Simulation summary

With r²SCAN, we obtain for tetragonal Ti₃SnO₈ (P4̄m2, no. 115) a shear modulus of 57 GPa and a Young's modulus of 155 GPa.
Calculations on orthorhombic nickel monophosphide (Pbca, no. 61) with r²SCAN yield a formation energy of -0.47 eV/atom.
Calculations on rhombohedral BaCu₃ (R3̄m, no. 166) with r²SCAN yield a net magnetic moment of 0.00 μB/atom.
Calculations on TlBi2Te4 (R-3m) with RPBE (remark: on (0001)) yield a potential of zero charge in RPBE of 0.40 V and a double layer's capacitance in RPBE of 13.9 μF/cm².